Computed values

| Crystal | Space group | Method | avg. Im ε_inter for λ from 800 to 2500 nm |
|---|---|---|---|
| Ti4CP2N | P-3m1, no. 164 | r2SCAN meta-GGA | 29 |
| Zr4Cu3As8 | P-4m2 | r2SCAN meta-GGA | 28 |
| Y2Pd6B | R-3m | r2SCAN meta-GGA | 33 |
| Y6GaTe3S2 | C2/m, no. 12 | r2SCAN+rVV10 | 8.9 |
| Ti3VRh12 | P4/mmm, no. 123 | r2SCAN meta-GGA | 49 |
| Pd15PtBi4 | P4/mmm | r2SCAN meta-GGA | 59 |
| Ti6CoNi2 | Amm2 | r2SCAN meta-GGA | 40 |
| Dy5NiPb3 | P63/mcm, no. 193 | r2SCAN meta-GGA | 28 |
| Sc5GeBi4 | I4/m, no. 87 | r2SCAN+rVV10 | 21 |
| BaZnSi | Pmmm, no. 47 | r2SCAN meta-GGA | 19 |
| Ti3Fe2Ru | P4/mmm | r2SCAN meta-GGA | 30 |
| BaBiSb | Cmcm | r2SCAN+rVV10 | 18 |